Calculated properties

Q: What does transition-state theory on r²SCAN+rVV10 give for the reaction AlCH3(g) + H* → AlH(CH3)* (insertion in a surface bond) at a surface Si atom on H-covered 4H-SiC(11-20) (1.07 nm² cell) (remark: not checked against measurements)?
A: The log10 of the pseudo-first-order rate constant (s⁻¹) for reaction of a free site with the gas at 1 Torr and 1100 °C is 0.7, the log10 of the pseudo-first-order rate constant (s⁻¹) for reaction of a free site with the gas at 1 Torr and 1350 °C is 1.1, the log10 of the pseudo-first-order rate constant (s⁻¹) for reaction of a free site with the gas at 1 Torr and 1600 °C is 1.5 and the decadic logarithm of the unimolecular rate constant (s⁻¹) for reaction of the adsorbed complex at 1100 °C is 8.3.

Q: What does transition-state theory on HSE06-D3(BJ)//r²SCAN+rVV10 give for the etch step (*Ge)SiH2Cl + HCl(g) → *GeH + SiH2Cl2(g) (HCl breaking the last Si-Ge back bond) on Ge(111), with one H on each top Ge atom (1.25 nm² cell) (remark: r2SCAN+rVV10 missed its lab check on barriers)?
A: The log₁₀[r(1 Torr, 25 °C)/s⁻¹] for reaction from the gas phase (r per free site) is -18.9, the log₁₀[r(1 Torr, 250 °C)/s⁻¹] for reaction from the gas phase (r per free site) is -9.7, the log₁₀[r(1 Torr, 600 °C)/s⁻¹] for reaction from the gas phase (r per free site) is -4.7, the decadic logarithm of the barrier-crossing rate constant in s⁻¹ from the adsorbed state at 25 °C is -13.6 and the decadic logarithm of the barrier-crossing rate constant in s⁻¹ from the adsorbed state at 250 °C is -2.9.

Task: estimate the transition-state theory on r²SCAN+rVV10 result for the reaction O-H* + WF6 → O-WF5* + HF (first ligand exchange) on α-Al2O3(0001) hydroxylated to 5.1 terminal OH/nm² and 5.1 bridging OH/nm² (simulation cell of area 1.37 nm²) (remark: this method missed its lab check on barriers; a lower path may exist).
Answer: log10 of the pseudo-first-order rate constant (s⁻¹) for reaction of a free site with the gas at 1 Torr and 200 °C 3.0, log10 of the pseudo-first-order rate constant (s⁻¹) for reaction of a free site with the gas at 1 Torr and 300 °C 2.6, log10 of the pseudo-first-order rate constant (s⁻¹) for reaction of a free site with the gas at 1 Torr and 400 °C 2.4, decadic logarithm of the unimolecular rate constant (s⁻¹) for reaction of the adsorbed complex at 100 °C 3.0, decadic logarithm of the unimolecular rate constant (s⁻¹) for reaction of the adsorbed complex at 200 °C 5.1 and decadic logarithm of the unimolecular rate constant (s⁻¹) for reaction of the adsorbed complex at 300 °C 6.5

Task: estimate the transition-state theory on HSE06-D3(BJ)//r²SCAN+rVV10 result for the etch step *Zr + *OH + HCl(g) → *Zr-Cl + H2O(g) (HCl turning OH into H2O; once the site has reacted with 1 HCl) on ZrO2(001) (monoclinic, clean surface) (in-plane cell area of 1.07 nm²) (remark: not checked against measurements; a lower path may exist; the reference surface relaxed to a lower form; the surface is metastable, as it has a lower form).
Answer: log₁₀[r(1 Torr, 600 °C)/s⁻¹] for reaction from the gas phase (r per free site) 4.3

Task: estimate the transition-state theory on RPBE//r²SCAN+rVV10 result for the reaction N-SiH2(NH2)* + NH3 → N-SiH(NH2)2* + H2 (co-reactant's ligand exchange; following N-H* + SiH2(NEt2)2 → N-SiH2(NEt2)* + HNEt2 and then N-SiH2(NEt2)* + NH3 → N-SiH2(NH2)* + HNEt2; the grafted Si is bonded to one NH of the surface) on β-Si3N4(0001) terminated with 6.0 NH2 and 6.0 NH groups per nm² (simulation cell of area 1.50 nm²) (remark: r2SCAN+rVV10 missed its lab check on barriers).
Answer: log10 of the pseudo-first-order rate constant (s⁻¹) for reaction of a free site with the gas at 1 Torr and 100 °C -19.1, log10 of the pseudo-first-order rate constant (s⁻¹) for reaction of a free site with the gas at 1 Torr and 200 °C -14.8, log10 of the pseudo-first-order rate constant (s⁻¹) for reaction of a free site with the gas at 1 Torr and 300 °C -11.9 and log10 of the pseudo-first-order rate constant (s⁻¹) for reaction of a free site with the gas at 1 Torr and 400 °C -9.9

Q: What does transition-state theory on RPBE//r²SCAN+rVV10 give for the etch step (*O)2SiF2 + Cl2(g) → (*O)SiClF2 + *OCl (Cl2 breaking the Si-O back bond; once the site has reacted with 1 HF) on α-quartz SiO2(10-10) surface with 7.6 vicinal Si-OH groups per nm² (in-plane cell area of 1.31 nm²) (remark: r2SCAN+rVV10 missed its lab check on barriers; a lower path may exist)?
A: The log₁₀[r(1 Torr, 25 °C)/s⁻¹] for reaction from the gas phase (r per free site) is -50.7, the log₁₀[r(1 Torr, 250 °C)/s⁻¹] for reaction from the gas phase (r per free site) is -28.1 and the log₁₀[r(1 Torr, 600 °C)/s⁻¹] for reaction from the gas phase (r per free site) is -15.9.

Q: What does transition-state theory on rev-vdW-DF2//r²SCAN+rVV10 give for the reaction PH3(g) → PH2* + H* (dissociative adsorption; PH2 goes to the In atom and H to the As atom) at two bonded surface atoms (bare In and bare As) on clean GaAs(110) (1.35 nm² cell) (remark: r2SCAN+rVV10 missed its lab check on barriers)?
A: The log10 of the gas-surface reaction rate in s⁻¹ per free site at a reactant gas pressure of 1 Torr and 400 °C is -3.6, the log10 of the gas-surface reaction rate in s⁻¹ per free site at a reactant gas pressure of 1 Torr and 550 °C is -2.4 and the log10 of the gas-surface reaction rate in s⁻¹ per free site at a reactant gas pressure of 1 Torr and 700 °C is -1.6.

Task: estimate the transition-state theory on rev-vdW-DF2//r²SCAN+rVV10 result for the reaction AsH3(g) + Cl* → AsH2* + HCl(g) (exchange with a surface group; the molecule's H atom bonds to the surface group's Cl atom, and the rest of the molecule stays on the surface) at a surface Ga atom on otherwise clean (110)-oriented GaSb surface (neighbouring Sb atom carrying H, lateral cell area 1.58 nm²) (remark: not checked against measurements; the products lie above the transition state).
Answer: log10 of the gas-surface reaction rate in s⁻¹ per free site at a reactant gas pressure of 1 Torr and 400 °C 1.8, log10 of the gas-surface reaction rate in s⁻¹ per free site at a reactant gas pressure of 1 Torr and 550 °C 2.1, log10 of the gas-surface reaction rate in s⁻¹ per free site at a reactant gas pressure of 1 Torr and 700 °C 2.4, log k (base 10, s⁻¹) referenced to the adsorbed state, T = 400 °C 8.2, log k (base 10, s⁻¹) referenced to the adsorbed state, T = 550 °C 9.1 and log k (base 10, s⁻¹) referenced to the adsorbed state, T = 700 °C 9.8